Calculated properties

We ran PET-OMat-S (machine-learned potential) on Nb2MnAu9 (space group P4/mmm) and found that its incompressibility is 135 GPa.